When MnCo3Ga2 (Cmmm) is calculated with DFT-PBEsol, the V/N is 11.5 Å^3/atom.